Calculated properties

Ba2Sr2O3 (Cmm2); vdW-DF-C09; ΔEf: -2.39 eV/atom
Cd3STe2 (Imm2), -1% isotropic strain within the (001) plane; HSE06; computed band gap: 1.34 eV